| Formula | Case | Functional | Remark | Result |
|---|---|---|---|---|
| HfO2(001) (monoclinic, fluorinated, bridging F: 7.6 nm⁻²) | surface Hf atom (bonded to 4 O, 2 F and H, and to B of the adsorbate; 1.0 Å below the adsorbate-free surface's top heavy atom) beside reacted B2H6 (rearranged), coverage 0.95 per nm² | HSE06 ΔSCF on r²SCAN+rVV10 geometries | its lab check passed, but had no case like this; one of several forms of this termination; the surface is metastable, as it has a lower form; its calibration, in a metal, may not carry over; other products may be lower; less sure for a transition metal in a compound | core-level Hf 4f7/2 binding energy (from the vacuum level of the adsorbate-free surface, calibrated to one measured line) 23.13 eV |
| Ge(100)-p(2×2) (clean, buckled dimers) | Hf atom (bonded to 4 I, and to Ge of the surface) of intact adsorbed HfI4, coverage 0.78 per nm² | HSE06 ΔSCF on r²SCAN+rVV10 geometries | its lab check passed, but had no case like this; its calibration, in a metal, may not carry over; less sure, as electrons probably drifted into a level that the hole pulls down; less sure for a transition metal in a compound | core-level Hf 4f7/2 binding energy (from the vacuum level of the adsorbate-free surface, calibrated to one measured line) 21.52 eV |
| amorphous Al2O3 with 7.2 OH groups/nm² | Hf atom (in C16H41HfN4; bonded to 4 N, and to O of the surface) of reacted Hf(NEt2)4 (turned into C16H41HfN4 (with H from the slab, on O)), coverage 0.45 per nm² | r²SCAN ΔSCF on r²SCAN+rVV10 geometries | its lab check passed, but had no case like this; one small patch, and a learned potential made the glass; the surface is metastable, as it has a lower form; its calibration, in a metal, may not carry over; other products may be lower; less sure for a transition metal in a compound | core-level Hf 4f7/2 binding energy (from the vacuum level of the adsorbate-free surface, calibrated to one measured line) 20.04 eV |
| bare rutile TiO2(110) | Hf atom (in C6H18HfN3; bonded to 3 N, and to 3 O of the surface) of reacted Hf(NMe2)4 (split into C6H18HfN3 (on O and Ti) and C2H6N (on Ti)), coverage 0.87 per nm² | r²SCAN ΔSCF on r²SCAN+rVV10 geometries | its lab check passed, but had no case like this; its calibration, in a metal, may not carry over; other products may be lower; less sure for a transition metal in a compound | core-level Hf 4f7/2 binding energy (from the vacuum level of the adsorbate-free surface, calibrated to one measured line) 22.06 eV |
| pristine cobalt (0001) substrate | Hf atom (bonded to 4 Br, and to 3 Co of the surface) of intact adsorbed HfBr4, coverage 1.19 per nm² | r²SCAN ΔSCF on r²SCAN+rVV10 geometries | its lab check passed, but had no case like this; its calibration, in a metal, may not carry over; about the mean of a spin-split line; less sure for a transition metal in a compound | core-level Hf 4f7/2 binding energy (from the Fermi level, calibrated to one measured line) 15.63 eV |